Simulation summary

r2SCAN+rVV10 predicts that As_Co in Co₂MnGe [Fm3̄m, cubic] (25% As substitution) has a density of states within about 0.4 eV of the Fermi level of 0.551 states/eV per atom, a spin polarisation near the Fermi level of -25.46 %, a net spin moment of the cell of 9.886 μB and a largest spin moment on one atom of 3.635 μB.